DFT results

GdSI [Pmmn] | r²SCAN+rVV10 | shear modulus μ 14 GPa | elastic modulus (E) 34 GPa
VScN2 [Fd-3m] | DFT-PBEsol | shear modulus μ 183 GPa | elastic modulus (E) 445 GPa
MoTaMn2O6 [R3] | r²SCAN+U | shear modulus μ 50 GPa | elastic modulus (E) 137 GPa
Re3Mo5O24 [P1] | r²SCAN+U | shear modulus μ 56.7 GPa | elastic modulus (E) 119 GPa
HfTi5Cr6Ge6 [P-62m] | DFT-r2SCAN | shear modulus μ 88 GPa | elastic modulus (E) 211 GPa
FeCoMg2LiS5 [P3m1] | DFT-r2SCAN | shear modulus μ 24 GPa | elastic modulus (E) 63 GPa
VAl2O4 [Cmcm] | r²SCAN+U | shear modulus μ 105 GPa | elastic modulus (E) 271 GPa
Fr2Te [P63/mmc] | r²SCAN+rVV10 | shear modulus μ 7 GPa | elastic modulus (E) 19 GPa
CsMgCrF6 [Imma] | r²SCAN+U | shear modulus μ 37 GPa | elastic modulus (E) 93 GPa
rocksalt LaO [Fm-3m], no spin | DFT-r2SCAN | shear modulus μ 65.9 GPa | elastic modulus (E) 170 GPa
Nb2TiO3 [P4/mmm] | DFT-r2SCAN | shear modulus μ 149 GPa | elastic modulus (E) 372 GPa
TaTiO4 [P21/c] | r²SCAN+U | shear modulus μ 51 GPa | elastic modulus (E) 140 GPa
Cr2Se2IBr [Imm2] | r²SCAN+rVV10 | shear modulus μ 20 GPa | elastic modulus (E) 51 GPa
Ti3InS6 [P-31m] | DFT-r2SCAN | shear modulus μ 20 GPa | elastic modulus (E) 49 GPa
In4Bi3Sb [P-43m] | r²SCAN+rVV10 | shear modulus μ 18 GPa | elastic modulus (E) 47 GPa
Cu5O4 [P-1] | r²SCAN+U | shear modulus μ 35 GPa | elastic modulus (E) 96 GPa